Calculations on one yttrium atom on a suspended hexagonal BN single layer with one nitrogen monovacancy with r²SCAN+rVV10 (remark: this method missed its lab check) yield a binding energy (at its deepest site, against the free atom, positive if bound) of 2.41 eV, an energy relative to bulk Y (at its deepest site) of 1.92 eV and an energy relative to an adatom on the pristine sheet (at its deepest site) of -1.80 eV. With RPBE on rescaled r²SCAN geometries, we obtain for a pair of substitutional chlorine (replacing copper) and interstitial hydrogen atoms in copper (Cu) [Fm-3m, #225] (108-atom host supercell) (remark: not checked against measurements) a binding energy (of the most stable configuration found, positive if they attract) of 0.077 eV. With HSE06+rVV10 on r²SCAN+rVV10 geometries, we obtain for Sr (single atom) / free-standing pristine 1L 1H-MoSe$_2$ (remark: the same calculation in r2SCAN+rVV10 missed its lab check) a binding energy (at its deepest site, against the free atom, positive if bound) of 1.31 eV and an energy relative to the free atom (at the transition state for passing through) of 3.50 eV. With HSE06+rVV10 on r²SCAN+rVV10 geometries, we obtain for lone Au atom on a substrate-free pristine 1T-SnS$_2$ single layer (remark: the same calculation in r2SCAN+rVV10 missed its lab check) a binding energy (at its deepest site, against the free atom, positive if bound) of 1.67 eV and an energy relative to the free atom (at the transition state for passing through) of 0.69 eV.